Simulation summary

Compound  Symmetry  Theory  Enthalpy of formation [eV per atom]
Ti11NiO24  Immm  r²SCAN+U  -3.05